According to r2SCAN+rVV10, the reaction MoO2Br2 → MoO2Br* + Br* at a full inhibitor layer of (dimethylamino)trimethylsilane (bound by SiMe3(NMe2) → SiC5H14N* + ½ H2; 2.0 per nm²) on W (110), bare (in-plane cell area 1.48 nm²) has a reacting Mo-Br distance at the transition state of 3.12 Å, a reacting Mo-W distance at the transition state of 2.91 Å and a reacting Br-W distance at the transition state of 2.69 Å.